## orthorhombic As4 Sr3 [Fdd2]
DFT-HSE06 results
net moment: 0.00 μB per atom

## tetragonal Hg1 O3 Ta1 [P4_12_12]
DFT-r2SCAN results
net moment: 0.00 μB per atom

## hexagonal Ca4 Na3 O15 P3 Te1 [P6_3]
r²SCAN+rVV10 results
net moment: 0.00 μB per atom

## monoclinic ordered Zr0.5Ti0.5Te2 [P2/m]
r²SCAN+rVV10 results
net moment: 0.00 μB per atom

## monoclinic In1 S3 Sm1 [P2_1/m]
HSE06+D3 results
remark: 4f moments left out
net moment: 0.00 μB per atom

## hexagonal N1 Os1 W2 [P-6m2]
DFT-r2SCAN results
net moment: 0.00 μB per atom

## cubic Dy5 Mg24 [I-43m]
DFT-r2SCAN results
remark: 4f moments left out
net moment: 0.00 μB per atom

## columbite-type NiV2O6
r²SCAN+U results
remark: the magnetic order is undecided
net moment: 0.22 μB per atom

## monoclinic B6 Fe1 Mn1 [Cm]
DFT-r2SCAN results
net moment: 0.00 μB per atom

## orthorhombic Pb1 Pt1 Se3 [Pnma]
vdW-DF-cx results
net moment: 0.00 μB per atom

## tetragonal Li1 Na1 Te1 [P4/nmm]
HSE06+D3 results
net moment: 0.00 μB per atom

## rhombohedral Ca2 N1 Na5 [R-3m]
r²SCAN+rVV10 results
net moment: 0.00 μB per atom

## Ge4O3F9 [R3]
r²SCAN+rVV10 results
net moment: 0.00 μB per atom

## orthorhombic Ga1 Sc2 Si1 [Amm2]
DFT-r2SCAN results
net moment: 0.00 μB per atom

## triclinic Br2 Cl1 I3 Nb1 Tl1 [P1]
r²SCAN+rVV10 results
net moment: 0.00 μB per atom

## orthorhombic Ca2 Ge1 O4 [Pbca]
DFT-r2SCAN results
net moment: 0.00 μB per atom

## tetragonal Mo1 O5 V1 [P4/n]
r²SCAN+U results
net moment: 0.00 μB per atom

## AlBN2 [P-4m2]
DFT-HSE06 results
net moment: 0.00 μB per atom

## monoclinic Ba4 Ca1 Nb2 O12 Ti1 [Cm]
DFT-r2SCAN results
net moment: 0.00 μB per atom

## alpha-WB [I4_1/amd]
DFT-r2SCAN results
net moment: 0.00 μB per atom

## monoclinic Bi1 In1 Se2 [C2]
r²SCAN+rVV10 results
net moment: 0.00 μB per atom

## trigonal Er1 Mg2 S2 Se1 [P-3m1]
DFT-r2SCAN results
remark: 4f moments left out
net moment: 0.00 μB per atom

## Y2Sc2Te3Se2S2 [P-1]
r²SCANh results
net moment: 0.00 μB per atom

## Cs2NaGaOS2 [P21/c]
DFT-r2SCAN results
net moment: 0.00 μB per atom